formula & case & method & remark & result \\
\hline
alpha-quartz O$_2$Si & C on the O site, M$_{tot}$ = 1 μ_B at q = -1, M$_{tot}$ = 0 μ_B at q = -2 & DFT-r2SCAN & one vibration describes it poorly; such values missed their lab check & S$_{HR}$ in charge state -1, from the geometry of charge state -2 19; 1D effective phonon energy ħΩ, charge -1, -1/-2 CCD 76 meV; S$_{HR}$ in charge state -2, from the geometry of charge state -1 34; 1D effective phonon energy ħΩ, charge -2, -1/-2 CCD 62 meV; free-to-bound emission linewidth at 0 K (hole capture in charge state -2) 0.52 eV \\
amorphous InGaZnO$_4$ cooled from the melt at 3 K/ps & In atom (with a share of the trapped electrons; neighbours O at 2.11, 2.12, 2.22 and 2.41 Å; nearest metal In at 2.88 Å; 4.34 Å from the defect) at interstitial H (charge -1; as a hydroxyl; nearest metals Ga at 2.5 Å, Zn at 2.5 Å, In at 2.6 Å, In at 2.6 Å and Zn at 3.3 Å) & DFT-r2SCAN & not checked against measurements; a learned potential made the glass; it may ionize in a larger cell; metals trap two of the electrons, and in HSE06 such forms are almost never as stable as charge +1; without the cell's charged background, about 0.2 eV higher per unit of positive charge; with the core hole its sign may differ & In 1s XPS binding energy shift (initial-state approximation) referenced to the mean of all In sites in the defect-free film -0.22 eV; initial-state In 1s core-level binding energy shift relative to the same atom in the defect-free structure -0.13 eV \\